When the gas-phase dissociative ionization e⁻ + GeMeBr3 → GeBr3⁺ + CH3 + 2 e⁻ is calculated with r2SCAN-D4//ωB97X-D3(BJ) (remark: not checked against measurements), the thermochemical threshold energy at 0 K is 11.07 eV.
When the gas-phase dissociative ionization e⁻ + RuH2F → RuHF⁺ + H + 2 e⁻ is calculated with ωB97M-V//ωB97X-D3(BJ) (remark: not checked against measurements; a species has a lower, rearranged form), the thermochemical threshold energy at 0 K is 11.34 eV.
We ran r2SCAN-D4//ωB97X-D3(BJ) on the gas-phase dissociative electron attachment e⁻ + In(OMe)3 → In(OMe)2⁻ + OCH3 (remark: not checked against measurements) and found that its thermochemical threshold energy at 0 K is 0.08 eV.
We ran r2SCAN-D4//ωB97X-D3(BJ) on the gas-phase ion-pair formation e⁻ + (SiMe2OMe)2O → CH3Si(O)(CH3)OSi(CH3)2OCH3⁺ (rearranged) + CH3⁻ + e⁻ (parent molecule: 1,3-dimethoxytetramethyldisiloxane) (remark: not checked against measurements) and found that its thermochemical threshold energy at 0 K is 8.75 eV.
We ran ωB97M-V//ωB97X-D3(BJ) on the gas-phase dissociative ionization e⁻ + GaF3(thf) → GaF3⁺ + THF + 2 e⁻ (thf: tetrahydrofuran) (remark: not checked against measurements) and found that its thermochemical threshold energy at 0 K is 15.25 eV.
We ran r2SCAN-D4//ωB97X-D3(BJ) on the gas-phase dissociative ionization e⁻ + Mg(SMe)2 → Mg(SMe) + SMe⁺ + 2 e⁻ (remark: not checked against measurements) and found that its thermochemical threshold energy at 0 K is 12.12 eV.
When e + CH<sub>2</sub>Cl<sub>2</sub> → Cl + CH<sub>2</sub>Cl+ + 2e (dissociative ionization, gas phase) is calculated with PBE0-D3(BJ)//ωB97X-D3(BJ), the thermochemical threshold energy at 0 K is 12.15 eV.
When the gas-phase dissociative electron attachment e⁻ + BF(OH)2 → BF(OH) + OH⁻ is calculated with B2GP-PLYP-D3(BJ)//ωB97X-D3(BJ) (remark: not checked against measurements), the thermochemical threshold energy at 0 K is 4.54 eV.
When the gas-phase dissociative electron attachment e⁻ + W(O)H2 → W(O)H⁻ + H is calculated with r2SCAN-D4//ωB97X-D3(BJ) (remark: not checked against measurements), the thermochemical threshold energy at 0 K is 2.01 eV.
We ran B2GP-PLYP-D3(BJ)//ωB97X-D3(BJ) on e + Ni(PF<sub>3</sub>)<sub>2</sub> → PF<sub>3</sub> + Ni(PF<sub>3</sub>)+ + 2e (dissociative ionization, gas phase) (remark: not checked against measurements) and found that its thermochemical threshold energy at 0 K is 10.18 eV.
We ran r2SCAN-D4//ωB97X-D3(BJ) on the gas-phase dissociative ionization e⁻ + CF2BrI → CF2Br + I⁺ + 2 e⁻ and found that its thermochemical threshold energy at 0 K is 12.31 eV.
We ran PBE0-D3(BJ)//ωB97X-D3(BJ) on Cl⁺ fragment ion production via e⁻ + GeCl<sub>2</sub> → GeCl + Cl⁺ + 2e⁻ in the gas phase (remark: not checked against measurements) and found that its thermochemical threshold energy at 0 K is 17.04 eV.
When the gas-phase dissociative electron attachment e⁻ + InMe3(OMe2) → InMe2(OMe2)⁻ (as loosely held pieces) + CH3 is calculated with PBE0-D3(BJ)//ωB97X-D3(BJ) (remark: not checked against measurements), the thermochemical threshold energy at 0 K is 1.71 eV.
When the gas-phase dissociative ionization e⁻ + RhCp(PH3) → Rh(PH3) + Cp⁺ + 2 e⁻ is calculated with r2SCAN-D4//ωB97X-D3(BJ) (remark: not checked against measurements; a ground state's spin is unsure), the thermochemical threshold energy at 0 K is 11.23 eV.
We ran B2GP-PLYP-D3(BJ)//ωB97X-D3(BJ) on the gas-phase dissociative ionization e⁻ + SiBr(NMe2)2 → SiBr(NMe2)⁺ + NMe2 + 2 e⁻ (remark: not checked against measurements) and found that its thermochemical threshold energy at 0 K is 10.34 eV.
When the gas-phase dissociative ionization e⁻ + Rh(acac)(CO) → Rh(acac) + CO⁺ + 2 e⁻ (acac: acetylacetonato) is calculated with PBE0-D3(BJ)//ωB97X-D3(BJ) (remark: not checked against measurements; a ground state's spin is unsure), the thermochemical threshold energy at 0 K is 16.37 eV.